First-principles data

When an In antisite on the Sb site in Ba₂InSbSe₅ (space group Cmc2₁) is calculated with r²SCAN+rVV10 with HSE06 band edges (remark: further charges may be stable; By its imaginary polar vibration the perfect crystal would distort at 0 K, and these numbers are for the undistorted form), the zero phonon line (hole capture at charge -2) is 1.29 eV, the relaxation energy (hole capture at charge -2) is 0.59 eV, the mean phonon energy (hole capture at charge -2) is 15 meV, the lower bound on the Huang Rhys factor (hole capture at charge -2) is 39.8, the classical barrier to nonradiative capture (hole capture at charge -2) is 0.20 eV and the emission peak if radiative (hole capture at charge -2) is 0.70 eV.